First-principles data

Ba2CaRuSb3 (P1) was studied in DFT (r2SCAN), where its V/N equals 33.1 A^3/atom.

Ca4HfAs4 (C2/c) was studied in r²SCAN+rVV10, where its V/N equals 23.6 A^3/atom.

BaV4Sb12 (Im-3) was studied in DFT (r2SCAN), where its V/N equals 26.6 A^3/atom.

Ta2RuAu (Pmma) was studied in DFT (r2SCAN), where its V/N equals 16.6 A^3/atom.

TlYbZnCl7 (P-1) was studied in DFT (r2SCAN), where its V/N equals 29.5 A^3/atom.

Within DFT (r2SCAN), Ca2Ni2O5 (Pbam) is found to have a V/N of 11.0 A^3/atom.

Within DFT (r2SCAN), MnZnGe (P4/nmm) is found to have a V/N of 15.5 A^3/atom.

Within DFT (r2SCAN), Sr2Sc2O5 (Cmcm) is found to have a V/N of 13.8 A^3/atom.

Within r²SCAN+rVV10, BiSc3O6 (P21/c) is found to have a V/N of 12.6 A^3/atom.

Within DFT (r2SCAN), YTiBO5 (P-1) (treated as non-magnetic) is found to have a V/N of 10.3 A^3/atom.

Within DFT (r2SCAN), Ti3NbGe2 (Pmm2) is found to have a V/N of 16.3 A^3/atom.

Within rev-vdW-DF2, Nb3TeI6Br (P3m1) is found to have a V/N of 31.2 A^3/atom.

TiO(SO3) (Pnma) was studied in r²SCAN+U+rVV10, where its V/N equals 12.1 A^3/atom.

Within DFT (r2SCAN), Y2NiSi2 (C2/m) is found to have a V/N of 18.9 A^3/atom.

half-Heusler LiMgBi was studied in r²SCAN+rVV10, where its V/N equals 25.6 A^3/atom.

CrGe3 (Pmma) was studied in DFT (r2SCAN), where its V/N equals 20.8 A^3/atom.